Computed values

Mn grain-boundary diffusion in the (10-11)[1-210] symmetric tilt GB of HCP Ru; PBEsol (remark: the same calculation in r2SCAN missed its lab check); segregation energy relative to the most stable site in bulk Ru (negative = favourable) -0.32 eV
B diffusion along the coincidence interface of Ru(0001) with Ta-terminated WC-type TaN(0001), matched at 16:13 surface cells, rotated by 13.9°, TaN strained by 2.2% and 2.2%; RPBE (remark: the same calculation in r2SCAN missed its lab check; an idealized interface); segregation energy relative to the most stable site in bulk Ru (negative = favourable) -1.59 eV
C diffusion along the coincidence interface of Ru(0001) with Si-terminated 3C-SiC(111), matched at 4:3 surface cells, rotated by 30°, SiC strained by 1.4% and 1.4%; RPBE (remark: the same calculation in r2SCAN missed its lab check; an idealized interface); segregation energy relative to the most stable site in bulk Ru (negative = favourable) -0.57 eV
W diffusion along the coincidence interface of Ru(0001) with Ti(0001), matched at 16:13 surface cells, rotated by 13.9°, Ti strained by 2.2% and 2.2%; PBEsol (remark: the same calculation in r2SCAN missed its lab check; an idealized interface; metastable, as the host can rebuild around the defect); segregation energy relative to the most stable site in bulk Ru (negative = favourable) -0.13 eV